Calculated properties

optB86b-vdW run on ordered CdS₀.₇₅Se₀.₂₅ in P4̄m2, neutral missing S atom (v_{S}) (site 2 of 2), 32-atom simulation cell, with respect to the elemental phases (remark: doubtful: it includes the strain energy of another functional's geometry) finished: ΔEf = 2.76 eV
LDA run on L12 YPd₃ finished: density of states N(E) averaged over approximately EF ± 0.4 eV = 0.616 states/eV per atom
AM05 run on Sr₄GeSeI₂ in P2/m, neutral missing I atom (v_{I}) (site 2 of 2), calculated in a cell of 32 atoms (remark: doubtful: a missing or small moment may come from starting with too little spin, or none) finished: calculated HOMO-LUMO gap = 0.000 eV
HSEsol run on LaHfSbO₆ (112̄0) surface in P312, d_slab = 5.4 Å finished: calculated band gap Eg = 4.20 eV
r²SCAN run on L12 VIr₃, Sn-on-vanadium substitution (Sn_{V}), 1 of 8 replaced finished: ΔE_sub = 1.80 eV
PBEsol run on B2 MnPd in Pm3̄m, Co-on-Pd substitution (Co_{Pd}), 1 of 16 replaced finished: lattice parameter a = 3.036 Å, average distance from the dopant site to its 8 nearest neighbors = 2.542 Å, change in average atomic volume = -1.419 %
GAM run on Mg2Zn3S5 in I-4m2, (100) surface, 3.9 Å film finished: conduction band minimum below the vacuum level = 3.23 eV
PBEsol run on NaBiHf2O6 in Imm2, neutral Na interstitial, 30-atom cell (remark: doubtful: differences from other cells or methods may come from unequal k-meshes, smearings or other settings) finished: largest on-site spin moment = 0.156 μB
r2SCAN+D3(BJ) run on ordered GaTe₀.₅Se₀.₁₂₅S₀.₃₇₅ in Pm finished: lattice parameter a = 6.648 Å, cell parameter along the b axis = 3.864 Å, lattice parameter c = 16.51 Å
MEAM (force field) run on elemental iron (111) surface in Fm3̄m, d_slab = 9.8 Å finished: specific surface energy = 2.09 J/m2 [lab value: Fe (phase not stated): mean surface energy 2.1 J/m² (generally measured just below melting point)]
PBEsol run on KRb₃AuBr₂Cl in Pm finished: bulk modulus K = 14 GPa
mBEEF run on La₂Zn₂Al₃ in Cmcm, Y-on-La substitution (Y_{La}) (12-fold site), 25% Y-doped finished: density of states N(E) averaged over approximately EF ± 0.4 eV = 0.492 states/eV per atom
mBEEF run on NiAs-type baria (101̄0) surface in P6₃/mmc, d_slab = 13.0 Å (remark: doubtful: it includes the strain energy of another functional's geometry) finished: specific surface energy = 0.60 J/m2
PET-OMat-S (machine-learned potential) run on WCo₃Al₂ in P4/mmm finished: elastic modulus C44 = 159.2 GPa, Poisson's ratio (Hill) = 0.252, longitudinal wave speed cL in a polycrystal = 6.194 km s⁻¹, speed of sound (shear waves, polycrystal) = 3.567 km s⁻¹, θD from elastic constants = 513.9 K
PBEsol run on CoTeS₂ in R3̄m, neutral missing Co atom (v_{Co}), 28-atom simulation cell, with respect to the elemental phases finished: ΔEf = 1.92 eV
HSE12s run on Sr2ScSbO6 in P21/c, (010) surface, 8.5 Å film finished: conduction band minimum below the vacuum level = 3.12 eV
PET-OMAD-S (machine-learned potential) run on ZrCuGa (110) surface in F4̄3m, d_slab = 10.5 Å finished: specific surface energy = 1.91 J/m2
r2SCAN+rVV10 run on MnAl₅ (101̄0) surface in P6̄2m, d_slab = 4.0 Å finished: magnetic moment per atom = 0.58 μ_B/atom
HSEsol run on LiNbO3-type ZnTiO3 in R3c, Ca substituting for Ti, 1 in 8 finished: calculated maximum gap around the Fermi energy = 3.619 eV, calculated HOMO-LUMO gap = 0.485 eV, total magnetization of the cell = 2 μB, largest on-site spin moment = 0.281 μB [lab value: undoped ZnTiO3 (R-3): band gap 3.1 eV]
MACE-MPA-0 (machine-learned potential) run on ordered Mg₁.₅Zn₀.₅IrSi in Cm finished: V/N = 16.2 Å3/atom
PBEsol run on Mo₂RuNi (100) surface in I4/mmm, d_slab = 7.6 Å finished: density of states N(E) averaged over approximately EF ± 0.2 eV = 0.902 states/eV per atom
HISS run on SrMg₆La₅, (001)-cut slab, roughly 8 Å in thickness, corresponding to a {110} face of the cubic parent (remark: doubtful) finished: density of states N(E) averaged over approximately EF ± 0.2 eV = 1.093 states/eV per atom
r2SCAN+rVV10 run on La₂NiGa₆ (111) surface in Fm3̄m, d_slab = 20.4 Å finished: density of states N(E) averaged over approximately EF ± 0.2 eV = 0.377 states/eV per atom
BEEF-vdW run on layered antiperovskite Li7O2Br3 in I4/mmm, neutral Br vacancy (12-fold site), 24-atom cell finished: total magnetization of the cell = 1 μB, largest on-site spin moment = 0.025 μB
r2SCAN+D3(BJ) run on ordered W₀.₂₅Mo₀.₇₅Se₂ in P6̄m2 finished: lattice parameter a = 3.300 Å, lattice parameter c = 26.06 Å
RS-DDH run on FrNbOBr4 in C2, neutral Fr vacancy, 35-atom cell finished: calculated HOMO-LUMO gap = 1.996 eV, total magnetization of the cell = 1 μB, largest on-site spin moment = 0.460 μB
PBEsol run on Mg₂Y in I4₁/amd, Ta-on-Y substitution (Ta_{Y}), 1 of 8 replaced finished: ΔE_sub = 1.81 eV
HSE06 run on CdSnZn₂Te₄ (100) surface in I4̄, d_slab = 13.0 Å (remark: doubtful: the cells may differ in a second way, such as a distortion that only some of them made, so their differences needn't come from the stated change) finished: specific surface energy = 0.34 J/m2
r²SCAN run on Pt6Ni2Al, (001) film, about 8 Å thick (on the ordered crystal's own axes), with Rh for the outermost Pt finished: work function = 4.71 eV
HSE06 run on Ge2MnSe4 in R-3m, Ta substituting for Mn, 1 in 4 finished: total magnetization of the cell = 12.47 μB, largest on-site spin moment = 4.336 μB
r2SCAN+D3(BJ)-ATM run on ZrSSe in Pmn2₁, two-dimensional structure, 2-layer finished: energy of cleavage = 0.26 J/m2
HSE06 run on SrTa2O6 in P-31m, (10-11) surface, 10.4 Å film finished: ionisation energy = 8.17 eV